[derived from AMSET without the carriers' screening of phonons (r²SCAN's bands fitted to HSE06's, with spin-orbit coupling), and from the phonons' Boltzmann equation (r²SCAN)] CuGaSeS (Cc, no. 9), temperature: 300: maximum n-type thermoelectric figure of merit at 300 K using the computed κ_L = 0.019
[Boltzmann equation in the hybrid HSE06, with Mg's mass set to 65.4] orthorhombic MgSnN₂, temperature: 300, grain: 20, mass of: Mg, mass: 65.4: HSE06 mean phonon thermal conductivity κ_ph from the Boltzmann transport equation for 20 nm grains at 300 K with the mass of one atomic species altered = 8.13 W/(m·K)
[r²SCAN+rVV10] Hf₂NbIn (Cmcm, no. 63): G = 53 GPa, modulus of elasticity = 138 GPa
[r²SCAN+rVV10] HgCdO₂ (C2/m, no. 12): calculated density = 9.53 g/cm3, formation energy ΔE_cp relative to the most competing phases = -13 meV atom⁻¹, crystal binding energy relative to isolated atoms = 2.84 eV atom⁻¹
[GW (G0W0@r²SCAN)] GeAsSe (Pnna, no. 52), start: r²SCAN: calculated E_gap = 2.25 eV
[r²SCAN] Ba2TiS4 (Pnma): formation energy = -2.12 eV atom⁻¹
[r²SCAN] famatinite Cu3SbS4 (I-42m), (111) surface: surface formation energy = 0.34 J/m^2
[Boltzmann transport at a constant relaxation time (r²SCAN's bands fitted to HSE06's, with spin-orbit coupling)] CdBe₂Se₃ (Cmc2₁, no. 36), temperature: 900, bands: hse06, doping: 20: Seebeck coefficient at 900 K and an electron concentration of 10²⁰ cm⁻³ in the constant relaxation time approximation = -175 uV/K, transport effective mass of electrons for n = 10²⁰ cm⁻³ at 900 K = 0.51 m₀, n-type Fermi surface complexity factor N_v*K* at 10²⁰ cm⁻³ and 900 K = 1.1, n-type PF_max (900 K, τ = 10 fs) = 37.0 μW/(cm K²), doping-optimised n-type power factor along the most favourable axis at 900 K for a 10 fs scattering time = 52.7 μW/(cm K²), peak σS² along the most favorable axis relative to σS² along the least favorable axis at equal n-type doping (900 K) = 2.7